Simulation summary

We ran DFT (r2SCAN) on an O atom (bonded to 2 Ga and 1 Zn at 1.86 to 2.01 Å) in amorphous InGaZnO₄ (a-InGaZnO₄) (undefected host, quenched structure no. 8) (remark: such values missed their lab check; a learned potential made the glass) and found that its C_Q(¹⁷O) is 4.07 MHz and its η (EFG) is 0.83.